Calculations on the reaction Hf(NEtMe)4 → C12H31HfN4* + H* (by C-H scission; Hf(NEtMe)4 = tetrakis(ethylmethylamido)hafnium) at a full inhibitor layer of acetic acid (bound by AcOH → C2H3O2* + ½ H2; 6.7 per nm²), less one molecule per cell, on Cu(111) (clean surface) (1.48 nm² surface unit cell) with r²SCAN+rVV10 (remark: an unconfirmed saddle; the inhibitors move aside, over an unknown barrier) yield a C–H distance between the reacting atoms in the transition state of 1.86 Å, a H–Cu distance between the reacting atoms in the transition state of 1.92 Å and a C–Cu distance between the reacting atoms in the transition state of 3.27 Å.
With r²SCAN+rVV10, we obtain for the reaction Ru(dmbd)(CO)3 → C9H9O3Ru* + H* (by C-H scission; Ru(dmbd)(CO)3 = tricarbonyl(2,3-dimethylbutadiene)ruthenium) at a full inhibitor layer of trimethoxy(propyl)silane (bound by Si(nPr)(OMe)3 → SiC6H15O3* + ½ H2; 1.9 per nm²) on bare Ru(0001) (1.57 nm² cell) (remark: an unconfirmed saddle; the inhibitors move aside, over an unknown barrier) a C–H distance between the reacting atoms in the transition state of 1.56 Å, a H–Ru distance between the reacting atoms in the transition state of 1.69 Å and a C–Ru distance between the reacting atoms in the transition state of 2.34 Å.
Calculations on the reaction Hf(NMe2)4 → C8H23HfN4* + H* (by C-H scission; Hf(NMe2)4 = tetrakis(dimethylamido)hafnium) at a full inhibitor layer of acetylacetone (enol) (bound by Hacac → C5H7O2* + ½ H2; 2.7 per nm²), less one molecule per cell, on W(110) (clean surface) (1.48 nm² surface unit cell) with r²SCAN+rVV10 yield a C–H distance between the reacting atoms in the transition state of 1.57 Å, a H–W distance between the reacting atoms in the transition state of 1.84 Å and a C–W distance between the reacting atoms in the transition state of 2.40 Å.
Calculations on the reaction Mo(PhEt)2 → C16H19Mo* + H* (by C-H scission, on the surface's metal atoms; Mo(PhEt)2 = bis(ethylbenzene)molybdenum) at a full inhibitor layer of 3-hexyne (bound by hexyne → C6H9* + ½ H2; 2.8 per nm²), less one molecule per cell, on bare TiN(100) (1.78 nm² cell) with r²SCAN+rVV10 (remark: an unconfirmed saddle) yield a C–H distance between the reacting atoms in the transition state of 1.57 Å, a H–Ti distance between the reacting atoms in the transition state of 2.81 Å and a C–Ti distance between the reacting atoms in the transition state of 2.34 Å.
With r²SCAN+rVV10, we obtain for the reaction Hf(NMe2)4 → C8H23HfN4* + H* (by C-H scission; Hf(NMe2)4 = tetrakis(dimethylamido)hafnium) at a full inhibitor layer of acetic acid (bound by AcOH → C2H3O* + O* + ½ H2; 3.9 per nm²) on Mo(110) (clean surface) (1.54 nm² surface unit cell) a C–H distance between the reacting atoms in the transition state of 1.51 Å, a H–Mo distance between the reacting atoms in the transition state of 1.98 Å and a C–Mo distance between the reacting atoms in the transition state of 3.17 Å.
Calculations on the reaction Hf(NMe2)4 → C8H23HfN4* + H* (by C-H scission; Hf(NMe2)4 = tetrakis(dimethylamido)hafnium) at a full inhibitor layer of aniline (bound by aniline → aniline*; 1.8 per nm²) on bare Pt(111) (1.67 nm² cell) with r²SCAN+rVV10 yield a C–H distance between the reacting atoms in the transition state of 1.64 Å, a H–Pt distance between the reacting atoms in the transition state of 1.67 Å and a C–Pt distance between the reacting atoms in the transition state of 3.66 Å.